DFT results

compound & space group & method & remark & electron effective mass [m0] \\
\hline
AgCd2AlS4 & I-42m, no. 121 & DFT-PBEsol & - & 0.16 \\
GeGaAsTe & P3m1 & HSE06+D3(BJ) & - & 0.19 \\
BaBeSbH & P3m1, no. 156 & DFT-r2SCAN & - & 0.67 \\
Ca3S2BrCl & Cm, no. 8 & DFT (LDA) & - & 0.57 \\
potassium hexabromohafnate & C2/m, no. 12 & DFT-PBEsol & doubtful & 1.49 \\
Sr2SeH2 & I4/mmm, no. 139 & r2SCAN-L & - & 0.46 \\
As3PSe6 & Pm, no. 6 & HSE06+D3(BJ) & doubtful & 0.13 \\
In4AlP4Sb & Imm2, no. 44 & DFT-r2SCAN & - & 0.09 \\
stannite Cu2ZnSiS4 & I-42m & WC & - & 0.20 \\
K2InH5 & P4/mmm & HISS & - & 0.41 \\
Cu2CdGeTeSSe2 & Cm, no. 8 & HISS+SOC & - & 0.14 \\
Zn6S2Te3Se & Cm, no. 8 & DFT (LDA) & - & 0.09 \\